DFT results

At the r²SCAN level, Fe at the bcc Mo Σ5 (310)[001] symmetric tilt GB (substituting on the most open Mo site, one solute atom per 0.78 nm²) (remark: this method missed its lab check) shows a segregation energy relative to a substitutional site in bulk Mo (negative = favorable segregation) of -0.01 eV.
At the RPBE-D3//r2SCAN+rVV10 level, CF on α-quartz SiO₂(0001) with 9.7 geminal silanols per nm² (coverage 0.70 per nm², reacted: CHOF (with OH from the surface, on Si)) (remark: the same calculation in r2SCAN+rVV10 missed its lab check; other products may be lower) shows a reactive adsorption energy relative to the gas-phase molecule (negative = exothermic) of -1.62 eV.
According to LAK on r2SCAN geometries, a Zn atom (neighbours O at 1.94, 1.97, 1.98 and 2.07 Å; nearest metal Ga at 2.94 Å; 4.92 Å from the defect) at an O vacancy (charge +1; the missing O was bonded to 1 In and 2 Ga; nearest metals Ga at 1.8 Å, Ga at 1.8 Å, In at 2.5 Å, Ga at 3.0 Å and Zn at 3.2 Å) in amorphous In-Ga-Zn-O (In:Ga:Zn = 1:3:2) (remark: a learned potential made the glass; this form is never the stable one in HSE06) has a s-projected atomic spin population (PAW sphere) of 0.003 electrons, a p-orbital spin population in the atom's PAW sphere of 0.003 electrons and a local d spin magnetization in the PAW sphere of 0.002 electrons.
At the PBE0-D3(BJ)//ωB97X-D3(BJ) level, RuI(CO)₃⁻ formation by electron attachment to gas-phase RuI₂(CO)₃ with loss of a neutral iodine atom (remark: not checked against measurements) shows a thermodynamic threshold energy at 0 K of -0.82 eV.
At the PBEsol ΔSCF on r2SCAN geometries level, the N–vacancy complex (N_O–Va_O) in InGaZnO₄ (IGZO) (#10) (Ga and Zn ordered in rows, charge +1, on the O site with 2 Ga at 1.88 to 2.15 Å and 2 Zn at 1.97 Å, atom: Ga with 3 O at 1.89 Å and 1 N at 1.90 Å, 1.9 Å from the defect) (remark: such values missed their lab check, which had only other elements) shows a ΔEB(Ga 2p) relative to the perfect crystal of 0.39 eV.
At the r²SCAN level, In-doped 3C-SiC (F-43m) with 3.12% of the C sites substituted (1.5×10²¹ cm⁻³) (periodic array of neutral dopants, at the undoped r2SCAN lattice, no spin-orbit coupling) (remark: not checked against measurements) shows a band velocity relative to the undoped band's (corrected for the array's band folding, valence band, at the level that one hole per dopant would reach) of 0.93, a percentage of spectral weight left in the unfolded valence band at the level reached if each dopant contributed one hole of 68 %, a share of the band on In (valence band, at the level that one hole per dopant would reach) of 1.0 % and a share of the band on the replaced atom before doping (valence band, at the level that one hole per dopant would reach) of 2.3 %.
At the r2SCAN molecular dynamics level, the recoil ejection of OH from the surface of aminated monoclinic HfO2(001), with 3.8 bridging NH2 and 3.8 bridging OH per nm² (kick along the outward normal to the group OH as a whole, which has 2 O-Hf bonds to the surface and whose O lies 1.69 Å below the highest atom, 1.06 nm² cell at 0 K, one trajectory after a recoil of 8.422 eV) shows a highest force resisting detachment of OH from the surface of 3.01 eV/Å, an upward displacement of the OH at maximum restoring force of 0.98 Å, an OH exit angle relative to the normal as it clears the surface of 18 deg, a translational kinetic energy of OH parallel to the surface at the moment of escape of 0.14 eV, a kinetic energy of the OH group about its centre of mass as it comes free of 0.06 eV and a lattice kinetic energy as the departing OH clears the slab of 0.69 eV.
According to ωB97M-V//ωB97X-D3(BJ), the gas-phase dissociation Ag(PMe3)⁺ → Ag + PMe3⁺ (remark: not checked against measurements) has a reaction energy for dissociation at 0 K of 3.26 eV.
According to GGA-PBEsol, a substitutional Ti impurity at the Al site (Ti_Al) in RhAl (rhodium aluminide) (#221) (remark: not checked against measurements) has a ΔEf relative to the most stable Ti site (Rh-rich limit set by E_f = 0 for a native defect) of 0.00 eV, a ΔEf relative to the most stable Ti site (Al-rich limit set by E_f = 0 for a native defect) of 0.00 eV and a formation energy above that of the most favorable Ti site, for chemical potentials at the middle of their allowed range of 0.00 eV.
At the optB88-vdW//rev-vdW-DF2 level, C2H2 adsorbed on N/Ti-terminated TiN(100) (remark: the same calculation in rev-vdW-DF2 missed its lab check) shows an adsorbate binding energy (negative = attractive) of -0.67 eV and a formation energy w.r.t. CH₄(g) + H₂(g) of 3.76 eV.
At the rev-vdW-DF2 level, an ordered monolayer of the phosphonic acid C11H25O3P (R-PO(OH)2 → RPO3H* + H*, R = undecyl, H* on a surface anion) on clean TiO₂ anatase (101) (2.58 molecules per nm², 1 per cell) shows a number of gauche defects in the chains of 0 per cell, an average number of bonds formed with the substrate of 2 per molecule and an average O(molecule)–Ti(surface) bond distance of 2.04 Å.
At the GGA-PBEsol level, monoclinic (P21/c) Hf0.5Zr0.5O2 with Ce on 6.25% of the cation sites (stress-free, one quasi-random Hf15Zr15Ce2O64 cell) (remark: not checked against measurements) shows an orientationally averaged ε∞ of 5.27.
According to transition-state theory on optB88-vdW//r2SCAN+rVV10, the reaction HfCl4 → HfCl3* + Cl* on bare Ru(10-10) (0.92 nm² cell, gas at 10 Pa) (remark: r2SCAN+rVV10 missed its lab check on sticking probabilities; its electronic state is in doubt; r2SCAN+rVV10's magnetism here may be an artefact) has an Arrhenius activation energy of the surface reaction starting from the adsorbed state at 250 °C of 0.25 eV, a common logarithm of the forward reaction rate coefficient (per second, from the adsorbed state) at 250 °C of 10.4, a base-10 logarithm of the reverse rate coefficient in s⁻¹ at 250 °C of 11.5 and a log10 of the forward rate per site in s⁻¹ at 250 °C, ignoring the reverse reaction of 4.1.
At the RPBE//rev-vdW-DF2 level, OH* → H* + O* on Al/Ni-terminated NiAl(110) (remark: not checked against measurements) shows a reaction energy relative to isolated adsorbed species, without coadsorbate interactions of -0.27 eV.
According to LAK, interstitial H in an amorphous HfO₂ stack with W(110) electrodes on both sides and 6.2 extra O per nm² (7.9 Å from the electrode's outer plane at interface 1, in the amorphous HfO2, 8.8×10¹³ per cm²) (remark: one site in one model) has a formal charge state of the defect at the electrode's EF of -1 e, a Bader charge transfer from defect to electrode, in electrons gained by the electrode of -0.41 and a QTAIM atomic charge of H of -0.57 e.
According to r²SCAN, an O vacancy with added H near the interface of amorphous SiO2 on amorphous InGaZnO4 (model 2) (2.1 Å into the amorphous InGaZnO4 from interface 2) (remark: one site in one model; a lower structure may be missing; the passivant doesn't stay bonded at the defect; its depth differs with its charge; not checked against measurements) has a defect passivation energy, H₂ molecule reference, mid-gap Fermi level of amorphous InGaZnO₄ (negative = energy released) of -1.12 eV.